Formula  Space group  Functional  Energy of formation [eV per atom]
SrMg2CdH8  P-3m1, #164  PET-OMat-S (machine-learned potential)  0.0